We ran r2SCAN+rVV10 shifted to the HSE06 gap on BaS6 in Pbca and found that its calculated blueshift of the absorption onset from the bandgap is 0.09 eV, its photon energy at which the direct absorption coefficient reaches 10 μm⁻¹ is 2.19 eV and its ideal PCE at 0.5 μm absorber thickness (direct transitions only) is 21.4 %.
We ran r2SCAN shifted to the HSE06 gap + spin-orbit coupling on CsAtF in I4/mmm and found that its calculated blueshift of the absorption onset from the bandgap is 0.52 eV, its photon energy at which the direct absorption coefficient reaches 10 μm⁻¹ is 3.29 eV, its direct contribution to the absorption coefficient at 589 nm is 0.71 per μm and its ideal PCE at 0.5 μm absorber thickness (direct transitions only) is 18.0 %.
When Ga2TeSe2 in Cc is calculated with r2SCAN+rVV10 shifted to the HSE06 gap, the calculated blueshift of the absorption onset from the bandgap is 0.13 eV, the photon energy at which the direct absorption coefficient reaches 10 μm⁻¹ is 2.79 eV, the direct contribution to the absorption coefficient at 589 nm is 1.6 per μm and the ideal PCE at 0.5 μm absorber thickness (direct transitions only) is 20.8 %.
We ran r2SCAN+U shifted to the HSE06 gap on PaThCo2O8 in I-4m2 and found that its calculated blueshift of the absorption onset from the bandgap is 0.19 eV, its photon energy at which the direct absorption coefficient reaches 10 μm⁻¹ is 2.35 eV, its direct contribution to the absorption coefficient at 589 nm is 0.00 per μm and its ideal PCE at 0.5 μm absorber thickness (direct transitions only) is 14.7 %.
When Bi2Ca2O7 in Imma is calculated with r2SCAN shifted to the HSE06 gap, the calculated blueshift of the absorption onset from the bandgap is 0.25 eV, the photon energy at which the direct absorption coefficient reaches 10 μm⁻¹ is 3.34 eV, the direct contribution to the absorption coefficient at 589 nm is 0.63 per μm and the ideal PCE at 0.5 μm absorber thickness (direct transitions only) is 16.9 %.
We ran r2SCAN+rVV10 shifted to the HSE06 gap on C15H9NO2 in P-1 and found that its calculated blueshift of the absorption onset from the bandgap is 0.00 eV, its photon energy at which the direct absorption coefficient reaches 10 μm⁻¹ is 2.63 eV, its direct contribution to the absorption coefficient at 589 nm is 6.7 per μm and its ideal PCE at 0.5 μm absorber thickness (direct transitions only) is 29.9 %.
We ran r2SCAN+rVV10 shifted to the HSE06 gap on Sc3Ag2CsSe6 in C2/m and found that its calculated blueshift of the absorption onset from the bandgap is 0.52 eV, its photon energy at which the direct absorption coefficient reaches 10 μm⁻¹ is 2.68 eV, its direct contribution to the absorption coefficient at 589 nm is 0.18 per μm and its ideal PCE at 0.5 μm absorber thickness (direct transitions only) is 13.1 %.
We ran r2SCAN+U shifted to the HSE06 gap on VHfBa2O6 in I4/mmm and found that its calculated blueshift of the absorption onset from the bandgap is 1.37 eV, its photon energy at which the direct absorption coefficient reaches 10 μm⁻¹ is 4.25 eV, its direct contribution to the absorption coefficient at 589 nm is 0.00 per μm and its ideal PCE at 0.5 μm absorber thickness (direct transitions only) is 1.4 %.
We ran r2SCAN+U shifted to the HSE06 gap on SnFeZnO4 in Imma and found that its calculated blueshift of the absorption onset from the bandgap is 1.82 eV, its photon energy at which the direct absorption coefficient reaches 10 μm⁻¹ is 3.86 eV, its direct contribution to the absorption coefficient at 589 nm is 0.52 per μm and its ideal PCE at 0.5 μm absorber thickness (direct transitions only) is 8.4 %.
When SnEu3I8 in R-3m is calculated with r2SCAN+rVV10 shifted to the HSE06 gap, the calculated blueshift of the absorption onset from the bandgap is 0.70 eV, the photon energy at which the direct absorption coefficient reaches 10 μm⁻¹ is 4.93 eV, the direct contribution to the absorption coefficient at 589 nm is 0.13 per μm and the ideal PCE at 0.5 μm absorber thickness (direct transitions only) is 8.1 %.
We ran r2SCAN+rVV10 shifted to the HSE06 gap on Cs3PaSe8 in I-42m and found that its calculated blueshift of the absorption onset from the bandgap is 0.04 eV, its photon energy at which the direct absorption coefficient reaches 10 μm⁻¹ is 2.47 eV, its direct contribution to the absorption coefficient at 589 nm is 0.00 per μm and its ideal PCE at 0.5 μm absorber thickness (direct transitions only) is 15.1 %.
When Ir2SnS5 in P2/m is calculated with r2SCAN+rVV10 shifted to the HSE06 gap, the calculated blueshift of the absorption onset from the bandgap is 0.17 eV, the photon energy at which the direct absorption coefficient reaches 10 μm⁻¹ is 2.56 eV, the direct contribution to the absorption coefficient at 589 nm is 2.6 per μm and the ideal PCE at 0.5 μm absorber thickness (direct transitions only) is 21.7 %.
When NbN in I41md is calculated with r2SCAN shifted to the HSE06 gap, the calculated blueshift of the absorption onset from the bandgap is 0.36 eV, the photon energy at which the direct absorption coefficient reaches 10 μm⁻¹ is 1.59 eV, the direct contribution to the absorption coefficient at 589 nm is 40 per μm and the ideal PCE at 0.5 μm absorber thickness (direct transitions only) is 19.8 %.
We ran r2SCAN+rVV10 shifted to the HSE06 gap on PuPbAg2Cl8 in P-1 and found that its calculated blueshift of the absorption onset from the bandgap is 0.03 eV, its photon energy at which the direct absorption coefficient reaches 10 μm⁻¹ is 1.22 eV and its ideal PCE at 0.5 μm absorber thickness (direct transitions only) is 27.7 %.
We ran r2SCAN+rVV10 shifted to the HSE06 gap on Ba2Se3S in P1 and found that its calculated blueshift of the absorption onset from the bandgap is 0.39 eV, its photon energy at which the direct absorption coefficient reaches 10 μm⁻¹ is 2.28 eV, its direct contribution to the absorption coefficient at 589 nm is 1.1 per μm and its ideal PCE at 0.5 μm absorber thickness (direct transitions only) is 16.4 %.
We ran r2SCAN+rVV10 shifted to the HSE06 gap on Sc2TeSe2 in Immm and found that its calculated blueshift of the absorption onset from the bandgap is 0.74 eV, its photon energy at which the direct absorption coefficient reaches 10 μm⁻¹ is 2.26 eV, its direct contribution to the absorption coefficient at 589 nm is 2.0 per μm and its ideal PCE at 0.5 μm absorber thickness (direct transitions only) is 12.0 %.